Computed values

With HISS, we obtain for MgHfP2 (R-3m) an electronic DOS in a window of about ±0.4 eV centered on the Fermi energy of 0.067 states/eV per atom. Calculations on NiNb (P2_1/m) with r²SCAN yield a K0 of 203 GPa.